{"compound": "(CH3)3CNH2* dissociation to CH3C(CH2)(CH3)NH2* + H* on CH2CHCHCH2/Ru(0001) with 2.0 CH2CHCHCH2 species/nm²", "system": "1.02 nm² cell", "method": "harmonic transition-state theory on rev-vdW-DF2", "remark": "this method missed its lab check on clean surfaces' barriers; any barrier to entering the layer is left out; may be too fast, as any rise to the separated fragments isn't counted", "log10(reaction probability per collision from the gas) at 300 °C, site blocking by the layer ignored": -1.3}